Simulation summary

[ωB97X-D3(BJ)] gaseous MgH(NiPr2)⁻, doublet, anion of: (diisopropylamido)hydridomagnesium (remark: the ion is at best metastable): Hirshfeld charge on the Mg atom = -0.05 e, Hirshfeld charge on the lone H on the central Mg = -0.31 e, Hirshfeld charge on the diisopropylamido ligand = -0.64 e, Hirshfeld spin population on the Mg atom = 0.79, Hirshfeld spin population on the lone H on the central Mg = 0.06, Hirshfeld spin population on the diisopropylamido ligand = 0.15